r²SCAN gives Sr₂ZnGa [No. 123] an average atomic basin volume of strontium from Bader analysis of 21.5 Å³, an average atomic basin volume of zinc from Bader analysis of 35.7 Å³ and an average atomic basin volume of gallium from Bader analysis of 38.3 Å³.

r2SCAN+rVV10 gives CsTaS₃ [No. 186] an electron effective mass m* of 1.60 m_0.